Computed values

Crystal, System, Method, Largest on-site spin moment [Bohr magnetons]
rutile RuO₂, "erbium at the ruthenium position, substituted fraction x = 1/8", r2SCAN-L, 2.798